MS1 predicts that a bismuth dopant on an antimony site in tetragonal ordered Ga0.25Al0.75Sb [I-42m, #121] (1-in-20 replacement) (remark: doubtful: it includes the strain energy of another functional's geometry) has a substitutional energy of 0.55 eV.

MACE-MPA-0 (machine-learned potential) predicts that a sulfur dopant on a phosphorus site in rhombohedral Y8GeP3Se4 [R-3m, #166] (1-in-6 replacement) has a substitutional energy of -0.56 eV.